Simulation summary

crystal & space group & functional & result \\
\hline
Ca2LaAg3 & P4/mmm, tetragonal & r2SCAN meta-GGA & magnitude of the La quadrupole coupling constant 27.6 MHz; frequency of the uppermost La NQR line 5.92 MHz \\
RbCuCdO2 & P2/c, monoclinic & r2SCAN meta-GGA & magnitude of the Cu quadrupole coupling constant 53.0 MHz; frequency of the uppermost Cu NQR line 26.6 MHz; principal EFG component Vzz at the Cd site -9.08 ×10²¹ V/m²; quadrupole asymmetry parameter for cadmium 0.12; principal EFG component Vzz at the O site -2.03 ×10²¹ V/m²; quadrupole asymmetry parameter for oxygen 0.96 \\
ScNiAs & Pnma, orthorhombic & r2SCAN meta-GGA & magnitude of the Ni quadrupole coupling constant 5.54 MHz; frequency of the uppermost Ni NQR line 2.98 MHz; principal EFG component Vzz at the As site 8.47 ×10²¹ V/m²; quadrupole asymmetry parameter for arsenic 0.34; magnitude of the As quadrupole coupling constant 63.7 MHz; frequency of the uppermost As NQR line 32.5 MHz \\
La2Pt4GeP3 & P-4m2, tetragonal & r2SCAN meta-GGA & magnitude of the Ge quadrupole coupling constant 43.6 MHz; frequency of the uppermost Ge NQR line 7.26 MHz \\